With HSE06-D3(BJ)//r²SCAN+rVV10, we obtain for the reaction O-Si(SiCl3)Cl2* + N2H4 → O-Si(SiCl3)Cl(NHNH2)* + HCl (co-reactant's ligand exchange; following O-H* + Si2Cl6 → O-Si(SiCl3)Cl2* + HCl; the grafted Si is bonded to one O of the surface; SiCl3 = trichlorosilyl) on low-cristobalite SiO2(101) carrying 4.9 single (Q³) SiOH groups per 100 Å² (1.63 nm² cell) a theoretical pre-reaction bandgap of the thin slab with surface states included of 6.80 eV, a highest occupied orbital energy E_HOMO of the unreacted slab (vacuum level at zero) of -8.32 eV, an E_LUMO − E_vac of the slab before reaction of -1.52 eV, a theoretical E_gap (thin slab, incl. surface states, after reaction, any gas product removed) of 6.11 eV, a position of the slab's highest filled level on the vacuum scale following the reaction and release of any volatile product of -7.41 eV and a slab LUMO energy relative to vacuum after the reaction step (any gaseous product removed) of -1.30 eV.